| Crystal | Symmetry | Theory | Formation energy [eV per atom] |
|---|---|---|---|
| BeSnPAs | I212121 | DFT-r2SCAN | -0.3 |
| intermetallic Ba3Al2Zn | P4/mmm | r2SCAN+D4 | -0.1 |
| half-Heusler LiCdSb | - | DFT (LDA) | -0.4 |
| Ti2SiMoC4 | P3m1 | DFT-HSE06 | 0.0 |